Computed values

- gas-phase reaction Mo(C4H6)(CO)4 → Mo(CO)4 + butadiene, C4H6: butadiene: PBE0-D3(BJ) minimum Mo-C distance to the leaving ligand in the reactant 2.304 Å, r_max(Mo–C), leaving ligand, reactant 2.425 Å, total Wiberg-Mayer bond order to the leaving ligand 1.22, q_Bader(LG), reactant (LG = leaving group) -0.23 e, vertical electronic dissociation energy (unrelaxed fragments) 316 kJ/mol